Simulation summary

[r²SCAN+rVV10] α-cristobalite SiO2(101) with 4.9 single silanols per nm², band of the Hf-O stretch of OH bonded to Hf (mixed with the bend of OH bonded to Hf; the 2nd highest in wavenumber of 3 such; one mode per cell) at the reacting site before the step Hf-O-H* + ZnEt2 → Hf-O-ZnEt* + C2H6 (earlier: HfCl4 binds at O-H and loses Cl as HCl, then H2O replaces the grafted group's Cl with OH, releasing HCl (three times)), 1.6 nm² cell (remark: such values missed their lab check in r2SCAN+rVV10; less sure, as it couples to atoms that were held): ω_harm = 616 cm^-1
[DD-r²SCAN + one-dimensional multiphonon theory with HSE06 coupling] ZnGaInO4 [P2/m], Va(In)-Sn(Ga) complex, with its cations ordered, on the In site with 6 O neighbours at a mean 2.19 Å, net spin 2 μB at charge +2 and 1 μB at charge +1 (remark: the same atoms are lower as another defect; from an extrapolated curve; such values missed their lab check badly, and real capture can be far faster): hole capture cross section by direct multiphonon emission at 300 K for the defect in charge state +1 = 1.1e-18 cm²
[harmonic transition-state theory on rev-vdW-DF2] reaction SiH3CH3* → CH3* + SiH3* on Ru/Si-terminated CsCl-type RuSi(110) precovered with 8.2 CH3 per nm², 0.97 nm² cell (remark: this method missed its lab check on clean surfaces' barriers; the saddle has no imaginary mode on a rigid slab; the surface itself rearranges; the layer rearranges into a higher form than its reference, and a lower one may exist; the saddle is mainly another motion than the bond's breaking): log10 γ (reaction probability per gas-phase collision with the surface, no blocking by the layer, 300 °C) = -22.4
[r²SCAN with semicore states] amorphous In-Zn oxide (In:Zn = 1:1), O atom (bonded to 3 In at 2.09 to 2.17 Å), defect-free, quenched sample 5 (remark: such values missed their lab check; a learned potential made the glass): ¹⁷O quadrupolar coupling constant C_Q = -3.67 MHz
[dielectric-dependent range-separated hybrid r²SCAN] Ca_W in free-standing monolayer 2H-WS2 (remark: such values missed their lab check): (0/−1) thermodynamic transition level above the valence band edge = 1.39 eV, (0/−1) thermodynamic transition level below the conduction band edge = 1.54 eV, vacuum-aligned ε(0/-1) = -5.04 eV, (−1/−2) thermodynamic transition level above the valence band edge = 2.40 eV, (−1/−2) thermodynamic transition level below the conduction band edge = 0.53 eV, vacuum-aligned ε(-1/-2) = -4.03 eV
[r²SCAN with semicore states] a-InGaO (In:Ga = 1:2), O atom (bonded to 1 In and 2 Ga at 1.91 to 2.11 Å), defect-free, quenched sample 7 (remark: such values missed their lab check; a learned potential made the glass): ¹⁷O quadrupolar coupling constant C_Q = 4.45 MHz
[LAK on r²SCAN geometries] amorphous In-Ga-Zn-O (In:Ga:Zn = 1:1:4), O atom (bonded to 1 In, 1 Ga and 2 Zn; 3.17 Å from the defect) at an O vacancy (charge 0; the missing O was bonded to 1 In and 3 Zn; nearest metals Zn at 1.5 Å, Zn at 1.6 Å, Zn at 1.6 Å, In at 2.4 Å and Zn at 3.6 Å) (remark: such values missed their lab check; a learned potential made the glass): ¹⁷O quadrupolar coupling constant C_Q = 3.55 MHz
[r2SCAN meta-GGA] an extra N atom in amorphous TiN, in one cell, at the most stable site, with nearby atoms Ti 1.89, Ti 1.96, Ti 1.98, Ti 1.98 Å away (remark: a learned potential made the glass): Bader effective charge of N = -1.54 e, approximate V̄_N per atom = 3.1 Å³, largest shift in a host atom's position (one nitrogen atom) = 0.53 Å
[HSE06 on r²SCAN+rVV10 geometries] a free-standing (100) film of 6 cation layers cut from non-polar orthorhombic (Pbcn) ZrO2, indexed on a 5.0 × 5.6 × 5.2 Å cell, with 1 HF taken up on each face per 29 Å² cell (remark: not checked against measurements): energy of the uncleaved crystal above the bulk monoclinic phase (space group P21/c) = 112.1 meV per cation
[DD-r²SCAN] rutile GeO2 [P42/mnm], Fe on Ge's site, in its lowest form at each charge (remark: not checked against measurements): (0/−1) thermodynamic transition level above the valence band edge = 1.43 eV, shift per unit pressure of the (0/-1) defect level measured from the valence band edge, ET − EV = 40 meV/GPa, rate of change with pressure of EC − ET for the (0/-1) level = 12 meV/GPa
[r2SCAN meta-GGA] HfN [Fm-3m], in tension along [111], other stresses relaxed: stored elastic energy at 15% elongation = 248.1 meV atom⁻¹, stored elastic energy at 17.5% elongation = 334.5 meV atom⁻¹
[rev-vdW-DF2] the reaction Al(iPr-amd)Cl* → Al(iPr-amd)* + Cl* on Al-terminated NiAl(100), iPr-amd: N,N'-diisopropylacetamidinate: TS Al···Cl distance (bond cleavage) = 2.40 Å, magnitude of the imaginary frequency at the transition state in the rigid-slab approximation = 79 cm^-1, zero-point energy correction to the forward activation energy = -0.01 eV
[TASK] a Si vacancy with added H near the interface of Si4O5N2 on Si(001), 1.0 Å into the Si from interface 1 (remark: one site in one model; the defect moves or rebonds away from this site; the same calculation in HSE06 missed its lab check): E(0/-1) − EV, with EV of Si = 0.82 eV
[RPBE//rev-vdW-DF2] the reaction CH3OH* → CH3* + OH* on Ru(10-15) precovered with 2.2 tmm per nm², 1.35 nm² cell, tmm: trimethylenemethane (remark: the layer has a lower arrangement that the search missed; counts from the reactant's rearranged layer; the search may have missed a lower arrangement of the layer): ETS − E(gas-phase reactant) = 1.50 eV, transition-state energy relative to that on the clean surface, both referenced to the gas phase = 0.60 eV
[CCSD(T) with measured sublimation enthalpies] reaction MoO2(acac)2(g) + 11 N2H4(g) → Mo(s) + 4 HCN(g) + 6 CO(g) + 18 NH3(g), acac: acetylacetonate: change in enthalpy on reaction, ΔH, at 298 K = -8.72 eV
[rev-vdW-DF2] pristine Co(0001), ordered monolayer of the carboxylic acid C7HF5O2 (R-COOH → RCOO* + ½ H2, R = pentafluorophenyl), 3.17 molecules per nm², 2 per cell (remark: this kind of calculation missed its lab check; such changes were mostly too negative): work function change upon coating = 0.08 eV
[PW6B95-D3(BJ)//ωB97X-D3(BJ)] the gas-phase protolysis In(CH3)3 + CH3CH(CH3)OH → In(CH3CH(CH3)O)(CH3)2 + CH4: reaction enthalpy ΔHr (298 K) = -75.1 kJ mol⁻¹
[DFT (PBEsol)] amorphous-phase Ru72Al18N10, melt-quenched (remark: a learned potential made the glass): electronic DOS N(εF) per atom = 0.85 states/(eV atom)
[LAK on r²SCAN geometries] a-GaZnO (Ga:Zn = 1:5), Zn atom (bonded to 4 O at 1.91 to 2.02 Å), defect-free, quenched sample 6 (remark: such values missed their lab check; a learned potential made the glass): ⁶⁷Zn C_Q = -13.5 MHz
[harmonic transition-state theory on RPBE//rev-vdW-DF2] dissociation of adsorbed AlF3 into AlF2* and F* on Al-terminated Ni2Al3(10-11): base-10 logarithm of the forward reaction rate constant in s⁻¹ at 200 °C = 5.6, base-10 logarithm of the forward reaction rate constant in s⁻¹ at 300 °C = 6.9, base-10 logarithm of the forward reaction rate constant in s⁻¹ at 400 °C = 7.9, log₁₀(k_−1/s⁻¹), reverse step, per site with θ = 1 for each reacting adsorbate, T = 300 °C = 8.8, log10 of the reaction probability per incident gas molecule at 300 °C = 0.0
[RPBE] In diffusion in fcc Cu along the Σ3 (111) symmetric tilt grain boundary with tilt axis [1-10] (remark: the same calculation in r2SCAN missed its lab check): energy difference between substitutional In and the most stable state of In there = 0.00 eV, ΔE(In_Cu–V_Cu) vs. the lowest-energy In configuration there = 0.74 eV
[RPBE//r²SCAN+rVV10] hydroxylated monoclinic HfO2 (001) slab, 7.6 bridging OH per nm², etch step *Hf + *OH + HF(g) + NH3(g) → *Hf-F + H2O(g) + NH3(g) (HF turning OH into H2O, with NH3 as the proton's relay), 1.06 nm² cell (remark: not checked against measurements; the product is barely a minimum): energy of the adsorbed product state with respect to the separated reactants = -0.76 eV
[HSE06 hybrid DFT] CaF2 [Fm-3m], Va(F)-Va(F) complex, in its lowest form at each charge (remark: not checked against measurements): relaxation volume in charge state +1 with the Fermi level at the valence band maximum = 1.6 Å³, defect relaxation volume in charge state +1 at EF = E_CBM = 13.8 Å³
[r²SCAN+rVV10] 4H-SiC(000-1) surface with each topmost C atom terminated by one H atom, etch step (*Si)3CH + CH3(g) → (*Si)3C• + CH4(g) (CH3• taking H), 0.98 nm² cell (remark: not checked against measurements; on the hexagonally stacked one of this polytype's two terraces): binding energy of the reactant to the surface (negative if bound) = -0.11 eV, E(separated products) − E(separated reactants) = -0.29 eV, energy change on forming the adsorbed products from the separated reactants = -0.42 eV, energy required to desorb the volatile reaction product = 0.13 eV
[ωB97M-V/SMD//B3LYP-D4 with no outer waters] the aqueous conversion of [SiO(C6H5O)(OH)2]⁻ (tetrahedral, singlet, ligand bound by 1 phenolic O) to [Si(C6H5O)(OH)4]⁻ (trigonal bipyramidal, singlet, ligand bound by 1 phenolic O), balanced by liquid water; ligand, in any protonation state: phenolate (remark: not checked against measurements): Gibbs energy change under standard-state conditions at 25 °C = 1.5 kJ mol⁻¹
[HSE06 on r²SCAN+rVV10 geometries] layered hexagonal (held flat) GaN with Zn on 12.5% of the cation sites and W on 4.17% of the cation sites, stress-free, one quasi-random Ga40Zn6W2N48 cell (remark: not checked against measurements): highest occupied level relative to that of the wurtzite phase, aligned at the anions = 0.03 eV, CBM offset from the wurtzite phase with alignment at the anions = 0.17 eV
[optB88-vdW//rev-vdW-DF2] reaction Ir(C2H4)2(Cp)* → Ir(C2H4)2* + (Cp)* on Ir(211) (remark: the same calculation in rev-vdW-DF2 missed its lab check; the saddle has no imaginary mode on a rigid slab; it probably has a faster way to split): ETS − E(gas-phase reactant) = -4.70 eV
[harmonic transition-state theory on RPBE//rev-vdW-DF2] reaction CH2C(C)CH* → CH2CC* + CH* on Al-terminated RuAl(100) precovered with 1.9 tmm per nm², 1.07 nm² cell, tmm: trimethylenemethane (remark: the barrier may be far too high, as the path may not begin at the reactant's lowest pose): base-10 logarithm of the forward reaction rate constant in s⁻¹ at 200 °C = -3.3, base-10 logarithm of the forward reaction rate constant in s⁻¹ at 300 °C = -0.4, base-10 logarithm of the forward reaction rate constant in s⁻¹ at 400 °C = 1.7, log₁₀(k_−1/s⁻¹), reverse step, per site with θ = 1 for each reacting adsorbate, T = 300 °C = 0.2
[HSE06 hybrid DFT] ordered Mg0.25Zn0.75Se [P-43m], I(Se) defect, an ordered alloy (remark: this method missed its lab check): max. stable charge state q = 1 e, lowest stable defect charge state = 0.00 e
[LAK on r²SCAN geometries] AlSb (F-43m) with Zn replacing 1.56% of the Al atoms (2.7×10²⁰ cm⁻³), periodic array of neutral dopants, at the undoped r2SCAN+rVV10 lattice, no spin-orbit coupling (remark: not checked against measurements): penetration of the Fermi level into the valence band = 0.112 eV, εc − εF = 1.719 eV
[transition-state theory on r²SCAN+rVV10] β-Si3N4(0001) with NH2 and NH coverages of 6.0 and 6.0 nm⁻², etch step (*N)2(*NH)Ge(NH2) + HCl(g) → (*N)2(*NH)GeCl + NH3(g) (HCl replacing NH2; Ge in place of the reacting Si atom), 1.50 nm² cell (remark: this method missed its lab check on barriers; a higher saddle may lie on the way; a proton is already shared or passed in the adsorbed state; the saddle covers only a later part of the step): log10 of the elementary-step rate constant in s⁻¹ from the adsorbed state at T = 25 °C = -8.9, log10 of the elementary-step rate constant in s⁻¹ from the adsorbed state at T = 250 °C = 0.5, log10 of the elementary-step rate constant in s⁻¹ from the adsorbed state at T = 600 °C = 5.6
[r2SCAN meta-GGA] amorphous indium tin oxide (In:Sn = 5:1 in atomic ratio) with interstitial hydrogen, charge -1, with H bonded to In at 1.82 Å, In at 2.08 Å, and 2.34 Å from the nearest O (remark: a learned potential made the glass; this method's wavenumbers just missed their lab check): wavenumber of the stiffest harmonic H mode = 1496 cm^-1, q_Bader(H) = -0.43 e